| crystal | system | functional | remark | result |
|---|---|---|---|---|
| SiH3N(CH3)2* dissociation to SiH2N(CH3)2* and H* on the Ni/Si-terminated NiSi(111) surface at a preadsorbed CH2CHCH2 coverage of 1.7 nm⁻² | 1.16 nm² cell | harmonic transition-state theory on r²SCAN+rVV10//rev-vdW-DF2 | the same calculation in rev-vdW-DF2 missed its lab check on clean surfaces' barriers; may be too fast, as any rise to the separated fragments isn't counted | log10 of the reaction probability per collision from the gas (300 °C, if the layer doesn't block it) 0.0 |
| amorphous Ga2O3 | Ga atom (neighbours O at 1.87, 1.87, 1.89 and 2.02 Å; nearest metal Ga at 2.77 Å; 1.95 Å from the defect) at an O vacancy holding one H (charge 0; as H on metal; the missing O was bonded to 4 Ga; nearest metals Ga at 1.6 Å, Ga at 2.0 Å, Ga at 2.2 Å, Ga at 2.2 Å and Ga at 3.3 Å) | HSE06 on r²SCAN geometries | a learned potential made the glass; it may ionize in a larger cell; this form is never the stable one in HSE06 | net s spin on the atom (in its PAW sphere) 0.047 electrons; net p spin on the atom (in its PAW sphere) 0.047 electrons; net d spin on the atom (in its PAW sphere) 0.016 electrons |
| GaAs (F-43m) with Ge on 6.25% of the As sites (1.4×10²¹ cm⁻³) | periodic array of neutral dopants, at the undoped r2SCAN lattice, no spin-orbit coupling | r²SCAN | not checked against measurements | Fermi level below the valence band edge (undoped host with as many holes in jellium) 0.346 eV |
| a-SiO2 slab with 4.1 surface OH per nm² | Mo(CO)6 adsorbed, 1.45 nm² cell | r²SCAN+rVV10 | one patch of a glass that a learned potential made; the slab has a lower form | change in the cell's dipole moment on adsorption (positive if its positive end points outward) -0.07 e Å; zero-point correction to the adsorption energy 0.04 eV; harmonic entropy of adsorption (250 °C, 1 bar) -185 J/(mol K) |